low-density amorphous InGaZnO₄ (5.24 g/cm³), O atom (bonded to 1 In and 2 Ga; 3.23 Å from the defect) at interstitial H (charge -1; as H on metal; nearest metals In at 1.9 Å, In at 2.1 Å, Ga at 3.1 Å, Zn at 3.3 Å and Zn at 3.5 Å) | LAK on r2SCAN geometries (remark: such values missed their lab check; a learned potential made the glass; usually not the lowest form at this charge) | quadrupole coupling C_Q of ¹⁷O 5.11 MHz